First-principles data

crystal & system & theory & shortest Sn-Cu distance from the solute [angstrom] & shortest Sn-Al distance from the solute [angstrom] & volume of the Voronoi polyhedron around the Sn solute [Å^3] \\
\hline
Sn_Cu substitutional defect at the (112) symmetric [1-10]-tilt grain boundary in θ-CuAl2 & lowest-energy site, one solute atom per 0.83 nm² & r²SCAN & 2.57 & 2.67 & 17.3 \\